We ran DFT-HSE06 on Ga2SSe2 in Imm2 and found that its cell parameter a is 3.847 Å, its lattice parameter b is 11.43 Å and its lattice constant c is 5.607 Å.